Computed values

formula & symmetry & case & functional & result \\
\hline
W & Pm-3n & Fe on W's site, the lowest of the inequivalent sites & RPBE on r2SCAN geometries & local magnetic moment on Fe 1.79 μB \\
TaSi2 & P6222 & Fe migration by the vacancy mechanism, on Ta's site, paired with a vacancy of Ta & optB86b-vdW on r2SCAN geometries & local magnetic moment on Fe in the transition state 0 μB \\
TiAlN2 & I4_1/amd & iron interstitial, ordered phase of the alloy & PBEsol on r2SCAN geometries & local magnetic moment on Fe 0 μB \\
NiSi & Pnma & added Fe atom, kick-out configuration on an Ni site & RPBE on r2SCAN geometries & local magnetic moment on Fe 0.25 μB \\
TaC & Fm-3m & iron replacing tantalum & RPBE on r2SCAN geometries & local magnetic moment on Fe 2.81 μB \\
Ti5Si3 & P63/mcm & Fe migration by the interstitial mechanism & RPBE on r2SCAN geometries & local magnetic moment on Fe in the transition state 1.09 μB \\